Simulation summary

C14H10Cl4 in P21 by r²SCAN+rVV10 → shear modulus 4.2 GPa, elastic modulus (E) 11.1 GPa, Poisson coefficient 0.32, theoretical density 1.63 g cm⁻³, K 10.3 GPa, elastic anisotropy index Aᵁ 1.6